First-principles data

1. Ta3GeSi5, (001) film, about 13 Å thick ({0001} on the underlying hexagonal axes), with Pt for the outermost Si: GGA-PBEsol DOS within ~0.2 eV of E_F 0.545 states/eV per atom